{"formula": "Sb", "sg": "Pm-3m", "case": "r2SCAN lattice parameters and atomic positions", "xc": "LAK + Boltzmann transport with a constant mean free path", "remark": "the same calculation in r2SCAN missed its lab check; without dispersion, so weakly bound layers or chains may lie too far apart; the lattice has imaginary phonons at 295 K in one or more functionals", "single-band carrier concentration at 295 K from the absolute value of the mean R_H [×10²² cm⁻³]": 24.8, "Hall mobility μ_H at 295 K per nanometer of mean free path [cm²/(V s)]": 0.338}
{"formula": "Au3Cd", "sg": "Pm-3m", "case": "r2SCAN structure", "xc": "PBEsol + Boltzmann transport with a constant mean free path", "remark": "the same calculation in r2SCAN missed its lab check", "single-band carrier concentration at 295 K from the absolute value of the mean R_H [×10²² cm⁻³]": 8.24, "Hall mobility μ_H at 295 K per nanometer of mean free path [cm²/(V s)]": 0.845}
{"formula": "monoclinic TaTe2", "sg": "C2/m", "case": "r2SCAN-relaxed structure, b < c < a", "xc": "PBEsol + Boltzmann transport with a constant mean free path", "remark": "the same calculation in r2SCAN missed its lab check; without dispersion, so weakly bound layers or chains may lie too far apart; so anisotropic that a polycrystal's value can lie far from the mean", "single-band carrier concentration at 295 K from the absolute value of the mean R_H [×10²² cm⁻³]": 1.69, "Hall mobility μ_H at 295 K per nanometer of mean free path [cm²/(V s)]": 0.924}
{"formula": "LaOsGe3", "sg": "I4mm", "case": "r2SCAN lattice parameters and atomic positions", "xc": "HSE06 + Boltzmann transport with a constant mean free path", "remark": "the same calculation in r2SCAN missed its lab check", "single-band carrier concentration at 295 K from the absolute value of the mean R_H [×10²² cm⁻³]": 6.21, "Hall mobility μ_H at 295 K per nanometer of mean free path [cm²/(V s)]": 0.490}
{"formula": "LiCu2Sn", "sg": "P6_3/mmc", "case": "r2SCAN lattice parameters and atomic positions", "xc": "r2SCAN + spin-orbit coupling + Boltzmann transport with a constant mean free path", "remark": "the same calculation in r2SCAN missed its lab check", "single-band carrier concentration at 295 K from the absolute value of the mean R_H [×10²² cm⁻³]": 2.51, "Hall mobility μ_H at 295 K per nanometer of mean free path [cm²/(V s)]": 1.84}
{"formula": "Ni3P-type Ta3Ge", "case": "r2SCAN lattice parameters and atomic positions", "xc": "r2SCAN + spin-orbit coupling + Boltzmann transport with a constant mean free path", "remark": "the same calculation in r2SCAN missed its lab check", "single-band carrier concentration at 295 K from the absolute value of the mean R_H [×10²² cm⁻³]": 0.815, "Hall mobility μ_H at 295 K per nanometer of mean free path [cm²/(V s)]": 1.78}
{"formula": "Lu2MgGe2", "sg": "P4/mbm", "case": "r2SCAN lattice parameters and atomic positions", "xc": "r2SCAN + Boltzmann transport with a constant mean free path", "remark": "this method missed its lab check; the bands' parts of the mean Hall coefficient nearly cancel, so unequal scattering could change even its sign", "single-band carrier concentration at 295 K from the absolute value of the mean R_H [×10²² cm⁻³]": 1.78, "Hall mobility μ_H at 295 K per nanometer of mean free path [cm²/(V s)]": 1.09}
{"formula": "YPtSi", "sg": "Pnma", "case": "crystal structure from r2SCAN, cell edges b, a, c in order of increasing length", "xc": "PBEsol + Boltzmann transport with a constant mean free path", "remark": "the same calculation in r2SCAN missed its lab check; so anisotropic that a polycrystal's value can lie far from the mean", "single-band carrier concentration at 295 K from the absolute value of the mean R_H [×10²² cm⁻³]": 3.20, "Hall mobility μ_H at 295 K per nanometer of mean free path [cm²/(V s)]": 1.19}
{"formula": "HfWSi", "sg": "Pnma", "case": "crystal structure from r2SCAN, cell edges b, a, c in order of increasing length", "xc": "r2SCAN + Boltzmann transport with a constant mean free path", "remark": "this method missed its lab check; the bands' parts of the mean Hall coefficient nearly cancel, so unequal scattering could change even its sign", "single-band carrier concentration at 295 K from the absolute value of the mean R_H [×10²² cm⁻³]": 4.15, "Hall mobility μ_H at 295 K per nanometer of mean free path [cm²/(V s)]": 0.725}
{"formula": "ZrNiAl", "sg": "P-62m", "case": "r2SCAN structure", "xc": "LAK + Boltzmann transport with a constant mean free path", "remark": "the same calculation in r2SCAN missed its lab check; so anisotropic that a polycrystal's value can lie far from the mean", "single-band carrier concentration at 295 K from the absolute value of the mean R_H [×10²² cm⁻³]": 0.180}
{"formula": "YNiGa4", "sg": "Cmcm", "case": "r2SCAN cell and atomic positions, with b > c > a", "xc": "r2SCAN + spin-orbit coupling + Boltzmann transport with a constant mean free path", "remark": "the same calculation in r2SCAN missed its lab check", "single-band carrier concentration at 295 K from the absolute value of the mean R_H [×10²² cm⁻³]": 3.03, "Hall mobility μ_H at 295 K per nanometer of mean free path [cm²/(V s)]": 1.28}
{"formula": "hcp Na", "case": "r2SCAN lattice parameters and atomic positions", "xc": "LAK + Boltzmann transport with a constant mean free path", "remark": "the same calculation in r2SCAN missed its lab check", "single-band carrier concentration at 295 K from the absolute value of the mean R_H [×10²² cm⁻³]": 2.65, "Hall mobility μ_H at 295 K per nanometer of mean free path [cm²/(V s)]": 1.65}
{"formula": "LuRh2 Laves phase", "case": "r2SCAN lattice parameters and atomic positions", "xc": "r2SCAN + Boltzmann transport with a constant mean free path", "remark": "this method missed its lab check; the bands' parts of the mean Hall coefficient nearly cancel, so unequal scattering could change even its sign", "single-band carrier concentration at 295 K from the absolute value of the mean R_H [×10²² cm⁻³]": 3.72, "Hall mobility μ_H at 295 K per nanometer of mean free path [cm²/(V s)]": 1.10}
{"formula": "CaMg2", "sg": "P6_3/mmc", "case": "r2SCAN lattice parameters and atomic positions", "xc": "HSE06 + Boltzmann transport with a constant mean free path", "remark": "the same calculation in r2SCAN missed its lab check", "single-band carrier concentration at 295 K from the absolute value of the mean R_H [×10²² cm⁻³]": 2.04, "Hall mobility μ_H at 295 K per nanometer of mean free path [cm²/(V s)]": 1.82}
{"formula": "LiLaGe2", "sg": "Pnma", "case": "r2SCAN structure, axes b < a < c", "xc": "HSE06 + Boltzmann transport with a constant mean free path", "remark": "the same calculation in r2SCAN missed its lab check; so anisotropic that a polycrystal's value can lie far from the mean", "single-band carrier concentration at 295 K from the absolute value of the mean R_H [×10²² cm⁻³]": 2.01, "Hall mobility μ_H at 295 K per nanometer of mean free path [cm²/(V s)]": 0.648}
{"formula": "NiH", "sg": "Fm-3m", "case": "r2SCAN structure", "xc": "LAK + Boltzmann transport with a constant mean free path", "remark": "the same calculation in r2SCAN missed its lab check", "single-band carrier concentration at 295 K from the absolute value of the mean R_H [×10²² cm⁻³]": 27.6, "Hall mobility μ_H at 295 K per nanometer of mean free path [cm²/(V s)]": 0.325}
{"formula": "HfBe2", "sg": "P6/mmm", "case": "r2SCAN lattice parameters and atomic positions", "xc": "r2SCAN + Boltzmann transport with a constant mean free path", "remark": "this method missed its lab check; the lattice has imaginary phonons at 295 K in one or more functionals", "single-band carrier concentration at 295 K from the absolute value of the mean R_H [×10²² cm⁻³]": 4.38, "Hall mobility μ_H at 295 K per nanometer of mean free path [cm²/(V s)]": 1.58}
{"formula": "Mo3B2", "sg": "P4/mbm", "case": "r2SCAN lattice parameters and atomic positions", "xc": "r2SCAN + Boltzmann transport with a constant mean free path", "remark": "this method missed its lab check", "single-band carrier concentration at 295 K from the absolute value of the mean R_H [×10²² cm⁻³]": 5.41, "Hall mobility μ_H at 295 K per nanometer of mean free path [cm²/(V s)]": 1.31}
{"formula": "Ta2N", "sg": "P-31m", "case": "r2SCAN structure", "xc": "PBEsol + Boltzmann transport with a constant mean free path", "remark": "the same calculation in r2SCAN missed its lab check; so anisotropic that a polycrystal's value can lie far from the mean", "single-band carrier concentration at 295 K from the absolute value of the mean R_H [×10²² cm⁻³]": 17.2, "Hall mobility μ_H at 295 K per nanometer of mean free path [cm²/(V s)]": 0.225}
{"formula": "BaIr2P2", "sg": "I4/mmm", "case": "r2SCAN lattice parameters and atomic positions", "xc": "PBEsol + Boltzmann transport with a constant mean free path", "remark": "the same calculation in r2SCAN missed its lab check", "single-band carrier concentration at 295 K from the absolute value of the mean R_H [×10²² cm⁻³]": 12.6, "Hall mobility μ_H at 295 K per nanometer of mean free path [cm²/(V s)]": 0.340}
{"formula": "cubic Laves phase LaOs2", "case": "r2SCAN lattice parameters and atomic positions", "xc": "r2SCAN + spin-orbit coupling + Boltzmann transport with a constant mean free path", "remark": "the same calculation in r2SCAN missed its lab check", "single-band carrier concentration at 295 K from the absolute value of the mean R_H [×10²² cm⁻³]": 4.72, "Hall mobility μ_H at 295 K per nanometer of mean free path [cm²/(V s)]": 1.13}
{"formula": "LaRuGe3", "sg": "I4mm", "case": "r2SCAN structure", "xc": "HSE06 + Boltzmann transport with a constant mean free path", "remark": "the same calculation in r2SCAN missed its lab check", "single-band carrier concentration at 295 K from the absolute value of the mean R_H [×10²² cm⁻³]": 7.64, "Hall mobility μ_H at 295 K per nanometer of mean free path [cm²/(V s)]": 0.430}
{"formula": "La7Rh3", "sg": "P6_3mc", "case": "r2SCAN lattice parameters and atomic positions", "xc": "PBEsol + Boltzmann transport with a constant mean free path", "remark": "the same calculation in r2SCAN missed its lab check", "single-band carrier concentration at 295 K from the absolute value of the mean R_H [×10²² cm⁻³]": 1.40, "Hall mobility μ_H at 295 K per nanometer of mean free path [cm²/(V s)]": 1.55}
{"formula": "C15 TaV2", "case": "r2SCAN lattice parameters and atomic positions", "xc": "HSE06 + Boltzmann transport with a constant mean free path", "remark": "the same calculation in r2SCAN missed its lab check", "single-band carrier concentration at 295 K from the absolute value of the mean R_H [×10²² cm⁻³]": 1.62, "Hall mobility μ_H at 295 K per nanometer of mean free path [cm²/(V s)]": 3.60}
{"formula": "MgNi6Si6", "sg": "P6/mmm", "case": "r2SCAN lattice parameters and atomic positions", "xc": "r2SCAN + Boltzmann transport with a constant mean free path", "remark": "this method missed its lab check; so anisotropic that a polycrystal's value can lie far from the mean", "single-band carrier concentration at 295 K from the absolute value of the mean R_H [×10²² cm⁻³]": 2.50, "Hall mobility μ_H at 295 K per nanometer of mean free path [cm²/(V s)]": 1.69}
{"formula": "Ca2InN", "sg": "Cmcm", "case": "r2SCAN structure, axes a < c < b", "xc": "LAK + Boltzmann transport with a constant mean free path", "remark": "the same calculation in r2SCAN missed its lab check; so anisotropic that a polycrystal's value can lie far from the mean; numerically unsure, as it hardly conducts in one direction", "single-band carrier concentration at 295 K from the absolute value of the mean R_H [×10²² cm⁻³]": 0.481}
{"formula": "Nb2PdS6", "sg": "C2/m", "case": "r2SCAN-relaxed structure, b < c < a", "xc": "LAK + Boltzmann transport with a constant mean free path", "remark": "the same calculation in r2SCAN missed its lab check; without dispersion, so weakly bound layers or chains may lie too far apart; its Fermi surface is small, so slight doping could change this greatly; it has a gap, or nearly one, in some functional, so may be no metal; the mean Hall coefficient's sign depends on the scattering that is assumed; so anisotropic that a polycrystal's value can lie far from the mean; numerically unsure, as it hardly conducts in one direction", "single-band carrier concentration at 295 K from the absolute value of the mean R_H [×10²² cm⁻³]": 0.0430}
{"formula": "LaIr2Si2", "sg": "I4/mmm", "case": "r2SCAN lattice parameters and atomic positions", "xc": "LAK + Boltzmann transport with a constant mean free path", "remark": "the same calculation in r2SCAN missed its lab check; so anisotropic that a polycrystal's value can lie far from the mean", "single-band carrier concentration at 295 K from the absolute value of the mean R_H [×10²² cm⁻³]": 2.06, "Hall mobility μ_H at 295 K per nanometer of mean free path [cm²/(V s)]": 1.60}
{"formula": "antiperovskite Ti3AlC", "case": "r2SCAN lattice parameters and atomic positions", "xc": "HSE06 + Boltzmann transport with a constant mean free path", "remark": "the same calculation in r2SCAN missed its lab check; the lattice has imaginary phonons at 295 K in one or more functionals", "single-band carrier concentration at 295 K from the absolute value of the mean R_H [×10²² cm⁻³]": 2.60, "Hall mobility μ_H at 295 K per nanometer of mean free path [cm²/(V s)]": 1.44}
{"formula": "Pt2Ga", "sg": "Pmma", "case": "r2SCAN-relaxed structure, b < c < a", "xc": "LAK + Boltzmann transport with a constant mean free path", "remark": "the same calculation in r2SCAN missed its lab check", "single-band carrier concentration at 295 K from the absolute value of the mean R_H [×10²² cm⁻³]": 0.623, "Hall mobility μ_H at 295 K per nanometer of mean free path [cm²/(V s)]": 1.84}
{"formula": "L12 NbRu3", "sg": "Pm-3m", "case": "r2SCAN lattice parameters and atomic positions", "xc": "PBEsol + Boltzmann transport with a constant mean free path", "remark": "the same calculation in r2SCAN missed its lab check", "single-band carrier concentration at 295 K from the absolute value of the mean R_H [×10²² cm⁻³]": 7.91, "Hall mobility μ_H at 295 K per nanometer of mean free path [cm²/(V s)]": 1.63}
{"formula": "LaNi2AsN", "sg": "Cmcm", "case": "r2SCAN cell and atomic positions, with b > c > a", "xc": "r2SCAN + Boltzmann transport with a constant mean free path", "remark": "this method missed its lab check; the bands' parts of the mean Hall coefficient nearly cancel, so unequal scattering could change even its sign", "single-band carrier concentration at 295 K from the absolute value of the mean R_H [×10²² cm⁻³]": 20.8, "Hall mobility μ_H at 295 K per nanometer of mean free path [cm²/(V s)]": 0.204}